1. amorphous oxide of In and Zn in the atomic ratio 1:2, O atom (neighbours Zn at 2.00 Å (which has 4 O), Zn at 2.10 Å (4 O), In at 2.13 Å (5 O), In at 2.24 Å (6 O); 2.61 Å from the defect) at interstitial H (charge 0; as H on metal; nearest metals Zn at 1.7 Å, Zn at 1.8 Å, Zn at 2.5 Å, Zn at 3.1 Å and In at 3.3 Å): r2SCAN (remark: a learned potential made the glass; the structure isn't a minimum in HSE06; this form is never the stable one in HSE06) isotropic component of the ¹⁷O hyperfine tensor -13.7 MHz, principal ¹⁷O hyperfine coupling constant of smallest magnitude -1.2 MHz, ¹⁷O hyperfine coupling Ayy (intermediate-magnitude principal value) -1.5 MHz, ¹⁷O HFC tensor principal value of greatest magnitude -38.3 MHz
2. amorphous SiO2 surface with a coverage of 4.1 OH/nm², etch step (*O)3SiF + HCl(g) + NH3(g) → (*O)2SiClF + *OH + NH3(g) (HCl breaking the Si-O back bond, with NH3 as the proton's relay), cleavage of the 1.63 Å bond of the Si initially coordinated by F at 1.58 Å and O at 1.60, 1.61 and 1.63 Å, cell area 1.45 nm²: r²SCAN+rVV10 (remark: one patch of a glass that a learned potential made; one site of one small amorphous model; the reference surface relaxed to a lower form; the surface is metastable, as it has a lower form) E_HOMO (slab, before reaction, vs. vacuum) -8.31 eV, E_LUMO − E_vac of the slab before reaction -2.09 eV, position of the slab's highest occupied electronic level after the step and loss of any gaseous product (vacuum level set to zero) -8.42 eV, position of the slab's lowest empty electronic level after the step and loss of any gaseous product (vacuum level set to zero) -2.23 eV
3. amorphous oxide with a metal composition of In:Ga:Zn = 5:1:6, In atom (bonded to 7 O; 3.91 Å from the defect) at an O vacancy holding two H (charge +2; as one H on metal and a hydroxyl; the missing O was bonded to 1 In and 3 Zn; nearest metals Zn at 1.8 Å, In at 2.0 Å, Zn at 2.4 Å, Zn at 2.4 Å and In at 3.6 Å): r2SCAN (remark: not checked against measurements; a learned potential made the glass; includes a lasting rearrangement of the glass; without the cell's charged background, about 0.2 eV higher per unit of positive charge; with the core hole its sign may differ) In 1s XPS binding energy shift (initial-state approximation) referenced to the mean of all In sites in the defect-free film 0.15 eV, initial-state ΔBE(In 1s) vs. the same atom without the defect 0.13 eV
4. AsGa, silicon-vacancy pair (Si_Ga–Va_Ga), charge -2, atom: As with 3 Ga at 2.42 Å, 2.2 Å from the defect: HSE06 ΔSCF on r²SCAN geometries (remark: such values missed their lab check; one k-point can split like atoms by about 0.3 eV) change in arsenic 3d binding energy from its perfect-crystal value -1.18 eV
5. Al(CH3)F2 adsorbed on Al-terminated RuAl(100): rev-vdW-DF2 change in zero-point vibrational energy (ZPVE) upon adsorption 0.02 eV, net QTAIM charge on the adsorbate -0.45 e, work function change upon adsorption at one adsorbate per 1.07 nm² 0.38 eV, highest harmonic vibrational frequency of the adsorbate 2994 cm-1
6. bare NiSi(010), in the setting Pnma, whose b is the shortest axis, Si atom (bonded to 3 H and N) of intact adsorbed trisilylamine, coverage 0.89 per nm²: RPBE ΔSCF on r²SCAN+rVV10 geometries (remark: not checked against measurements; the thin slab distorts; the surface is metastable, as it has a lower form; partly dissociated, with a bond stretched by over 18%; at best metastable, as a reacted form is lower) Si 2p3/2 core-level shift (CLS) referenced to Si coordinated by 3 H and N in gas-phase SiH3(NSi2H6), aligned to the vacuum level by adding the adsorbate-free surface's work function -1.24 eV
7. melt-quenched amorphous InGaZnO4 (quench rate 270 K/ps), Ga atom (bonded to 4 O at 1.80 to 1.89 Å) (the higher in coupling of 2 such), no defects, quench #2: r²SCAN with semicore states (remark: such values missed their lab check; a learned potential made the glass) C_Q (e²qQ/h) of ⁷¹Ga 20.7 MHz
8. amorphous Al2O3 with 7.2 OH per nm², C atom (bonded to 3 H and N) of intact adsorbed MeNH2, coverage 0.90 per nm²: HSE06 ΔSCF on r²SCAN+rVV10 geometries (remark: not checked against measurements; one small patch, and a learned potential made the glass; the surface is metastable, as it has a lower form) core-level C 1s binding-energy shift (relative to C bonded to 3 H and N in gaseous MeNH2) 0.22 eV
9. CH3CC adsorbed on Ir(111): RPBE//rev-vdW-DF2 (remark: the same calculation in rev-vdW-DF2 missed its lab check) formation energy relative to CH4(g) and H2(g) 3.76 eV
10. reaction Co(CH2CHCH2)* → Co* + CH2CHCH2* on Si-terminated CoSi2(111): harmonic transition-state theory on rev-vdW-DF2 (remark: this method missed its lab check on barriers) log10 k_fwd (s⁻¹) at 200 °C 3.0, log10 k_fwd (s⁻¹) at 300 °C 4.7, log10 k_fwd (s⁻¹) at 400 °C 5.9, 300 °C reverse rate constant per site at unit coverages, log10(k/s⁻¹) 10.1
11. B-substituted ZnO (P63mc, Zn-site dopant fraction 6.25%, dopant concentration 2.6×10²¹ cm⁻³), periodic charge-neutral doping, pristine r2SCAN lattice constants, SOC not included: TASK on r²SCAN geometries (remark: the same calculation in HSE06 missed its lab check) theoretical ΔEg (undoped host, same electron density, jellium background) -0.145 eV, upward shift of the absorption onset energy (pristine host, same electron density, uniform neutralising background) 1.833 eV, optical effective mass m*_opt of the dopant-free host with as many extra electrons and a uniform neutralizing background 0.556 m_0, Drude plasma frequency of the pristine host with the same electron concentration and a uniform compensating background 2.56 eV
12. disordered RuO2 layer on Ru(0001), with 3.8 OH per nm² (a model of ruthenium's native oxide), reaction pyridine → C5H5N* (in which its C bonds to the surface's O), lateral cell area: 1.57 nm²: r²SCAN+rVV10 (remark: this method missed its lab check on barriers; a higher saddle may lie on the way; includes a rearrangement of the surface; one patch of a glass that a learned potential made) ETS − EIS, with the adsorbed state as initial state (IS) 2.22 eV
13. gas-phase ion-pair formation e⁻ + IrMeCl2 → IrCl2⁻ + CH3⁺ + e⁻: ωB97M-V//ωB97X-D3(BJ) (remark: not checked against measurements) thermodynamic energy threshold E_thr at 0 K 8.94 eV
14. HfI4···SiH3N(CH3)2 reactant complex on the gas-phase ligand-exchange pathway to Hf(N(CH3)2)I3 + SiH3I, spin singlet: ωB97M-V//ωB97X-D3(BJ) (remark: not checked against measurements) ΔH(298 K) relative to separated reactants -63.1 kJ mol⁻¹
15. HfCp2Cl2 adsorbed on Ru(0001), with a full layer of H in fcc hollows, not dissociated, surface concentration 0.99E14 cm-2: r²SCAN+rVV10 energy cost of deforming the surface to its adsorbed geometry 0.00 eV, adsorbate preparation energy 0.02 eV, interaction energy (E_int) of the distorted fragments, adsorbate and surface -0.74 eV, E_ads,nl (nonlocal dispersion part of the adsorption energy) -0.62 eV
16. B2Ir3Y (space group P6/mmm, no. 191), at the r2SCAN equilibrium geometry: PBEsol average Fermi velocity 5.94 ×10⁵ m/s